First-principles data

At the r2SCAN+rVV10 level, Al_6 on bare CoSi2(111) terminated by a Si-Co-Si trilayer (most stable of the structures adsorbed flat) shows a shortest Al-Al distance within the cluster of 2.57 Å, a shortest distance to a surface Si atom of 2.51 Å, a net Hirshfeld spin moment on the cluster of 0.0 μB and an adhesion energy against the free cluster frozen in this shape (positive if bound) of 15.68 eV.